## TlGaPAs (#25), +1.5% biaxial strain parallel to (001), zero out-of-plane strain
DFT-PBE results
E_strain: 4.298 meV atom⁻¹
average in-plane stress (tensile positive): 1.716 GPa

## AlCl3, sheet, +2% biaxial strain in its plane
PET-OMat-S (machine-learned potential) results
E_strain: 5.020 meV atom⁻¹
average in-plane stress σ_2D (+ tensile, − compressive): 0.984 N/m

## SnGe2Te3 (#164), +2% biaxial strain parallel to (0001), zero out-of-plane strain
DFT-PBE results
E_strain: 7.346 meV atom⁻¹
average in-plane stress (tensile positive): 1.958 GPa

## magnesium zinc oxide MgZnO2 (#115), biaxial ε_∥ = +0.75%, (001) plane
optB88-vdW results
E_strain: 0.573 meV atom⁻¹
average in-plane stress (tensile positive): 0.724 GPa